DFT results

formula; space group; functional; remark; E_mix (ref. Sc3In2N5 and Sc3Al2N5, both C2/m) [meV/atom]
ordered Sc0.6Al0.2In0.2N; Cm; r2SCAN; doubtful: it includes the strain energy of another functional's geometry; 26.97